Computed values

Hg2 Se3 Te1 Zn2 (space group C2) / PBEsol / V/N: 26.7 A^3/atom
Cu1 Ir1 S4 Sn1 (space group Imma) / optB88-vdW / hole conductivity effective mass (directional harmonic mean): 0.663 m_0
As1 La1 Rh1 (space group I4$_{1}$md), -2.25% (001) biaxial strain, out-of-plane dimension fixed / PBEsol / electronic density of states near the Fermi level (within about 0.2 eV): 0.533 states/eV per atom / energy relative to the unstrained structure: 16.35 meV/atom / average in-plane stress (tensile positive): -5.788 GPa
SrCdH2O2F2 (space group Pm) / HSE06 / computed energy band gap: 4.93 eV
Pt1 Sr4 (space group P2/m) / PET-OMat-S (machine-learned potential) / lowest zone-center optical phonon frequency (negative if imaginary): 39.91 cm⁻¹
Pb1 Si3 (space group P3m1) / HSE06 / computed energy band gap: 0.00 eV
Cd2 Ru1 Zn3 (space group R$\bar{3}$m) / r²SCAN+D3(BJ) / V/N: 15.7 A^3/atom
Mg4 Pb1 Se1 Te4 (space group I4/mmm), external pressure of 4 GPa / r2SCAN (remark: doubtful) / one-third of the trace of the high-frequency dielectric tensor: 9.884 / n$_{avg}$ (long-wavelength limit, mean over directions): 3.144
Al1 B2 Ga1 N4 (space group R3m), external pressure of 10 GPa / optB86b-vdW / V/N: 8.1 A^3/atom
Ca1 Pb1 Sr2 Te4 (space group P2/m) / r2SCAN / a: 8.066 Å / unit cell dimension b: 4.659 Å / c-axis length: 8.087 Å / mass density: 5.405 g/cm^3 / mean NN distance: 3.267 Å / β (conventional cell): 109.4 °
C4 Mo1 Si2 Ti1 (space group P3m1) / HSE06 / elastic stiffness constant C$_{33}$: 376.4 GPa / elastic stiffness constant C$_{44}$: 66.68 GPa / ν$_{VRH}$: 0.309 / polycrystalline longitudinal sound velocity: 8.717 km s⁻¹ / isotropic aggregate V$_{S}$: 4.578 km s⁻¹ / θ$_{D}$ from elastic constants: 674.0 K
Ru1 Si1 Y2 (space group Amm2) / rev-vdW-DF2 / formation energy from the elements: -0.63 eV/atom
Al1 F6 Li1 Rb2 (space group P$\bar{3}$m1) / PET-MAD-S 1.6 (machine-learned potential) / elastic stiffness constant C$_{44}$: 5.65 GPa / ν$_{VRH}$: 0.309
AuCu3 (space group P63/mmc), on the lattice of PdCu3 / LAK / electronic density of states near the Fermi level (within about 0.2 eV): 0.308 states/eV per atom
Mg3Zn3Y4Mn2 (space group I4/mmm) / r2SCAN / electronic density of states near the Fermi level (within about 0.4 eV): 0.628 states/eV per atom / spin polarization P close to the Fermi level: -23.05 % / frequency of the highest optical mode at Γ in the computed cell: 261.5 cm⁻¹ / largest atomic spin magnetic moment: 4.294 μB
Au2ZnSiTe4 (space group I-42m) / PBEsol / formation energy from the elements: -0.06 eV/atom
Ba3 Hf1 O9 Ti1 Zr1 (space group P3m1), (0001) in-plane biaxial strain of -1% / HSE06 / V/N: 13.7 A^3/atom
Al1 Ni1 Ru1 Ti1 (space group F$\bar{4}$3m) / PET-OMAD-S (machine-learned potential) (remark: without LO-TO splitting) / highest phonon wavenumber at q = 0 (without LO–TO splitting): 324 cm⁻¹
Ag3 La4 Zn1 (space group P4/mmm), external pressure of 2 GPa / vdW-DF3-opt2 / electronic density of states near the Fermi level (within about 0.2 eV): 1.021 states/eV per atom
Cr1 Ir3 Ni3 V1 (space group P$\bar{6}$m2) / PBEsol (remark: doubtful: two programs disagree under PBEsol) / magnetic moment: 0.14 μB per atom
Al2 Ga1 N3 (space group I4/mmm), external pressure of 5 GPa / PBEsol (remark: without LO-TO splitting) / highest phonon wavenumber at q = 0 (without LO–TO splitting): 725 cm⁻¹
3R-YCuO$_{2}$ / r²SCAN+D3(BJ)-ATM (remark: without LO-TO splitting) / highest phonon wavenumber at q = 0 (without LO–TO splitting): 685 cm⁻¹
Ba1 Li1 S1 Sc1 Se2 (space group Cmcm), (100) in-plane biaxial strain of +1% / HISS / computed energy band gap: 2.51 eV
Mo3Co (space group Pm-3n), on the lattice of Mo3Al / LDA (VWN) / electronic density of states near the Fermi level (within about 0.2 eV): 1.298 states/eV per atom / spin polarization P close to the Fermi level: -24.71 % / largest atomic spin magnetic moment: 0.932 μB
Mg1 O6 P2 (space group P$\bar{3}$1m) / PET-OMAD-S (machine-learned potential) / lowest zone-center optical phonon frequency (negative if imaginary): 284.6 cm⁻¹ / Tr(κ$_{L}$)/3 at 300 K: 30.22 W/m·K / lattice thermal conductivity perpendicular to the c axis at 300 K: 39.40 W/m·K / lattice contribution to the c-axis thermal conductivity at 300 K: 11.86 W/m·K / orientation-averaged phonon thermal conductivity at 300 K for isotopically pure material: 30.79 W/m·K
Cu1 Ta5 (space group C2/m) / r²SCAN+rVV10 / electronic density of states near the Fermi level (within about 0.2 eV): 0.783 states/eV per atom
AlGa3TiO8 (space group Cm) / r2SCAN / formation energy from the elements: -2.60 eV/atom
Al1 In1 O8 V2 (space group C2/m) / SCAN / computed energy band gap: 3.43 eV
Al2 B1 Ga1 N4 (space group I$\bar{4}$), (001) in-plane biaxial strain of -2% / PBEsol / V/N: 9.2 A^3/atom
Ge2 S5 Sb1 Sc1 (space group Cm) / PET-OMat-S (machine-learned potential) / formation energy from the elements: -0.67 eV/atom
K3 Na1 O10 Te4 (space group Pm) / PBEsol / electron effective mass: 1.22 m_0
As1 Bi1 Tl2 (space group I$\bar{4}$2d) / r2SCAN (remark: doubtful; metallic, and in good metals electrons carry most of the heat; the lattice part leaves out scattering by electrons, so may be too high) / Tr(κ$_{L}$)/3 at 300 K: 0.684 W/m·K / lattice thermal conductivity perpendicular to the c axis at 300 K: 0.745 W/m·K / orientation-averaged phonon thermal conductivity at 300 K for isotopically pure material: 0.684 W/m·K